Calculated properties

Task: estimate the r2SCAN+D3(BJ) result for Se substituting for Te in 1T-HfTe2 (P-3m1) (1 in 18).
Answer: electronic DOS in a window of about ±0.4 eV centered on the Fermi energy 0.188 states/eV per atom

Q: What does r2SCAN meta-GGA give for rhombohedral GeCr2VSe6 (R3)?
A: The electronic DOS in a window of about ±0.4 eV centered on the Fermi energy is 0.307 states/eV per atom, the spin polarization near E_F is 45.24 % and the max. atomic spin moment m_s is 3.076 μ_B.

Q: What does r2SCAN meta-GGA give for tetragonal Sr2Cu3ZnSn4 (P-4m2)?
A: The electronic DOS in a window of about ±0.4 eV centered on the Fermi energy is 0.337 states/eV per atom.

Task: estimate the PBEsol+SOC result for tetragonal LaPdSi (I4_1md).
Answer: electronic DOS in a window of about ±0.4 eV centered on the Fermi energy 0.672 states/eV per atom

Q: What does DFT (PBEsol) give for Nb at the Ti position in tetragonal K2TiFeO6 (P4mm) (substitution level 1/4)?
A: The electronic DOS in a window of about ±0.4 eV centered on the Fermi energy is 0.272 states/eV per atom, the cell spin magnetic moment is 11.23 μ_B and the max. atomic spin moment m_s is 1.928 μ_B.

Q: What does HSEsol give for a neutral P interstitial in Ba3Cu4P4 (P-3m1) (33-atom cell)?
A: The electronic DOS in a window of about ±0.4 eV centered on the Fermi energy is 0.216 states/eV per atom.

Task: estimate the DFT (PBEsol) result for P at the C position (next to 3 Hf and 3 Zr) in monoclinic Hf4Zr3C2N5 (Cm) (substitution level 1/6).
Answer: electronic DOS in a window of about ±0.4 eV centered on the Fermi energy 0.289 states/eV per atom

Q: What does r2SCAN meta-GGA give for monoclinic Sr3MgIn2 (P2/m)?
A: The electronic DOS in a window of about ±0.4 eV centered on the Fermi energy is 0.637 states/eV per atom, the polycrystalline shear modulus in the Voigt-Reuss-Hill approximation is 17.52 GPa, the VRH Young's modulus is 43.33 GPa, the Poisson's ratio (Voigt–Reuss–Hill average) is 0.237, the longitudinal sound speed in the polycrystalline material is 3.490 km s⁻¹ and the isotropic aggregate V_S is 2.050 km s⁻¹.